| formula | space group | system | method | remark | result |
|---|---|---|---|---|---|
| a free-standing (101) film of 8 cation layers cut from polar orthorhombic (Pca21) Hf0.5Zr0.5O2 | - | polar axis c, Hf and Zr in alternate planes, with 2 × (OH⁻ added on the positive face and H⁺ added on the negative face) per 37 Å² cell | r²SCAN+rVV10 | not checked against measurements; it may have no barrier to the lower form; only metastable | ⟨d_bond⟩ in cation layer 7 from the P+ face 2.119 Å; ⟨d_bond⟩ in cation layer 8 from the P+ face 2.061 Å |
| gas-phase reaction Al(C2H5)2(CH3) → AlH(C2H5)(CH3) + C2H4 | - | - | rev-vdW-DF2//PBE0-D3(BJ) | the same calculation in ωB97M-V missed its lab check | ΔH_rxn at 298 K 112.7 kJ/mol |
| Ir(111), with a quarter layer of O in fcc hollows (2×2) | - | surface Ir atom (bonded to 9 Ir, and to 2 C of the adsorbate; 1.0 Å below the adsorbate-free surface's top heavy atom) beside intact adsorbed C2H4, coverage 0.98 per nm² | r²SCAN+rVV10 | - | d_min(Ir–Ir) 2.73 Å; maximum bond distance r_max(Ir–Ir) 2.93 Å; smallest r(Ir–C) to the adsorbed species 2.19 Å; maximum Ir–C bond distance to the adsorbate 2.21 Å |
| aqueous [Ag(H2O)5]⁺ | - | trigonal bipyramidal, singlet | ωB97M-V/SMD//B3LYP-D4 with no outer waters | a structure keeps a stray imaginary mode | IAO charge on Ag 0.76 e; average IAO charge per water ligand 0.05 e; highest IAO charge on any H atom 0.422 e |
| otherwise clean Si(001)-2×1 | - | reaction SiCl2* → SiCl* + Cl* (decomposition of an adsorbed fragment; the group's Cl moves to a surface Si atom that is bonded to its site) bridging neighbouring atoms of two dimers in one row (Si and Si), 2.36 nm² cell | HSE06-D3(BJ)//r²SCAN+rVV10 | r2SCAN+rVV10 missed its lab check on barriers; a state with two lone dangling bonds may have a lower, spin-polarized form; the saddle covers only part of the step | activation barrier 0.58 eV; reverse activation barrier Ea(rev) 0.84 eV |
| adsorbate-free Ru(0001) | - | Ni atom (in C3NiO3; bonded to 3 C, and to 3 Ru of the surface) of the adsorbed product of the step Ni(CO)4 → Ni(CO)3* + CO*, coverage 0.99 per nm² | r²SCAN on r²SCAN+rVV10 geometries | the product may have lower forms | Bader charge on Ni in the ground state 0.36 e; final-state Bader charge of Ni, including the core-hole charge 0.46 e; gain in QTAIM electron population of the adsorbate due to the core hole (exaggerates the charge transfer) 0.84 |
| gas-phase oxidative addition Ru(C2H5)Cp(CO) + CH4 → RuH(C2H5)(CH3)Cp(CO) | - | - | transition-state theory with Eckart tunneling on ωB97M-V//ωB97X-D3(BJ) | this method missed its lab check on rates; a lower saddle may exist; may be far slower at low pressure | log10 rate constant (cm3 molecule-1 s-1, 100 °C, high-P limit) -23.8; log10 rate constant (cm3 molecule-1 s-1, 200 °C, high-P limit) -21.5; log10 rate constant (cm3 molecule-1 s-1, 300 °C, high-P limit) -20.0; log10 rate constant (cm3 molecule-1 s-1, 400 °C, high-P limit) -18.9 |
| interstitial O in the stack W(110)/amorphous SiO₂/W(110), with 1.8 additional O/nm² | - | 2.0 Å from the electrode's outer plane at interface 2, 8.8×10¹³ per cm² | DFT-PBEsol | one site in one model | number of electrons transferred from the defect to the electrode (Bader) -0.31; net atomic charge of O from Bader analysis -1.40 e |
| electron-impact cracking of BCl₂ gas to BCl⁺ + Cl + 2e⁻ | - | - | CCSD(T)//ωB97X-D3(BJ) | not checked against measurements | reaction threshold energy from thermochemistry at 0 K 13.28 eV |
| C₃-back-bonded Si dangling bond near the polar-face interfaces of nitrided SiO₂ with 4H-SiC | - | 0.7 Å into the 4H-SiC from interface 1, the Si face, (0001), of 4H-SiC against nitrided SiO2 | DFT-HSE06 | one site in one model; this method failed its lab check | vertical (+1 → 0) level relative to the valence band maximum of 4H-SiC 2.32 eV; reorganization energy in the final charge state, q = +1 → 0 0.79 eV; vertical (0 → +1) level relative to the valence band maximum of 4H-SiC 0.60 eV; reorganization energy in the final charge state, q = 0 → +1 0.93 eV; configuration coordinate displacement ΔQ for the +1/0 transition 1.9 amu^½ Å |
| reaction Co(CO)3(NO)(g) + 4 SiH2I2(g) → CoSi2(s) + 2 SiI4(g) + 3 CO(g) + 4 H2(g) + NO(g) | - | - | optB88-vdW//rev-vdW-DF2 | this method missed its lab check, putting depositions too far uphill | ZPE-uncorrected reaction energy (electronic energies only) 2.28 eV; ΔG_rxn (200 °C, each gas at 1 bar) -0.61 eV; ΔG_rxn (300 °C, each gas at 1 bar) -1.14 eV; ΔG_rxn (400 °C, each gas at 1 bar) -1.68 eV |
| GaP | F-43m | in tension along [100], other stresses relaxed | DFT-r2SCAN | - | energy relative to the unstrained structure at 15% tensile strain 155.0 meV per atom; energy relative to the unstrained structure at 17.5% tensile strain 209.8 meV per atom; energy relative to the unstrained structure at 20% tensile strain 271.8 meV per atom; energy relative to the unstrained structure at 22.5% tensile strain 340.0 meV per atom; energy relative to the unstrained structure at 25% tensile strain 413.6 meV per atom; energy relative to the unstrained structure at 27.5% tensile strain 491.0 meV per atom |
| native-oxide model for ruthenium consisting of a disordered RuO₂ layer on Ru(0001) with 3.8 OH per square nanometre | - | tetrakis(dimethylamido)hafnium adsorbed on a full inhibitor layer of (dimethylamino)trimethylsilane (bound by SiMe3(NMe2) + H* → SiC3H9* + C2H7N; 2.5 per nm²), 1.57 nm² cell | optB88-vdW//r²SCAN+rVV10 | not checked against measurements; its electronic state is in doubt; one patch of a glass that a learned potential made | E_ads of the molecule (negative = bound) -0.92 eV |
| gas-phase reaction Ni(allyl)(hfac) → Ni(allyl) + hfac | - | hfac: hexafluoroacetylacetonato | a collision-limit estimate on PBE0-D3(BJ) | not checked against measurements | log10 of the upper limit to the high-pressure-limit rate constant (s⁻¹) at 200 °C -30.4; log10 of the upper limit to the high-pressure-limit rate constant (s⁻¹) at 300 °C -21.4; log10 of the upper limit to the high-pressure-limit rate constant (s⁻¹) at 400 °C -15.0 |
| atomic Cl adsorbed on hydroxylated monoclinic ZrO2(-111), with 2.3 terminal OH, 2.3 bridging OH and 2.3 H2O per nm² | - | coverage 0.75 per nm² | RPBE-D3//r²SCAN+rVV10 | not checked against measurements | electronic adsorption energy ΔE_ads, exothermic negative -1.13 eV; binding energy relative to ½ Cl₂ (negative = more stable than ½ Cl₂) 0.16 eV |
| gaseous [Ti(NEtMe)4]2 | - | - | PBE0-D3(BJ) | - | minimum Ti-N distance from the central atom to a ligand 1.903 Å; r_max(Ti–N), central atom to ligand 1.915 Å; IAO partial charge of the central Ti atom 1.32 e; Q_Bader of the central Ti 2.12 e; internuclear distance between the central atoms 5.843 Å |
| [Fe(C₂H₇NO)(H₂O)₄]2+ (solvent: water) | - | octahedral, quintet, ligand bound by 1 alcohol OH and 1 amine N, protonated at coordinated alcohol O; ligand, in any protonation state: ethanolamine | B3LYP-D4/C-PCM with no outer waters | - | highest normal-mode frequency (harmonic) 3833 1/cm |
| alpha-quartz SiO₂ | P3₂21 | scandium-for-silicon substitution, net spin 1 μB at charge 0 and 0 μB at charge -1 | DFT-r2SCAN | such energies were too low in their lab check | vertical emission energy for recombination of a conduction band electron with the defect in charge state 0 5.11 eV; vertical optical ionization energy, electron to the conduction band, initial charge state -1 6.28 eV; Eem for hole capture at q = -1 (vertical, if radiative) 0.32 eV; vertical hole photoionization energy of the defect in charge state 0 1.49 eV |
| intralayer Co interstitial in free-standing monolayer 1T-SnS₂ | - | - | rev-vdW-DF2 | the same atoms are lower as another defect; not checked against measurements | binding energy of the free neutral atom to the sheet (positive if bound) 3.78 eV |
| gas-phase dissociation ZnEt(SH) → ZnEt + SH | - | - | ωB97M-V//ωB97X-D3(BJ) | not checked against measurements | BDE(0 K) 3.67 eV |
| electron-impact cracking of CH₂ClBr gas to CH₂Br⁺ + Cl + 2e⁻ | - | - | r²SCAN-D4//ωB97X-D3(BJ) | - | reaction threshold energy from thermochemistry at 0 K 12.01 eV |
| WSi₂ | I4/mmm | self-supporting film (orientation (001), thickness 1.95 nm), 15 atomic layers, both faces Si-terminated and cut 1.29 Å above the next W layer, 300 K, current along [010], by projection on atomic spheres | DFT-r2SCAN | - | proportion of the total ballistic conductance G_bal in atomic plane 1 from the top (a plane of silicon) 7.5 %; proportion of the total ballistic conductance G_bal in atomic plane 2 from the top (a plane of tungsten) 23.2 %; proportion of the total ballistic conductance G_bal in atomic plane 3 from the top (a plane of silicon) 0.7 %; proportion of the total ballistic conductance G_bal in atomic plane 4 from the top (a plane of silicon) 1.4 %; proportion of the total ballistic conductance G_bal in atomic plane 5 from the top (a plane of tungsten) 10.7 %; proportion of the total ballistic conductance G_bal in atomic plane 6 from the top (a plane of silicon) 0.9 % |
| CCl₂Br + H⁻ channel of DEA to gaseous CHCl₂Br | - | - | B2GP-PLYP-D3(BJ)//ωB97X-D3(BJ) | not checked against measurements | reaction threshold energy from thermochemistry at 0 K 3.35 eV |
| gas-phase dissociative ionization e⁻ + GaMe2(NMe3) → GaMe(NMe3)⁺ + CH3 + 2 e⁻ | - | - | B2GP-PLYP-D3(BJ)//ωB97X-D3(BJ) | not checked against measurements | reaction threshold energy from thermochemistry at 0 K 7.94 eV |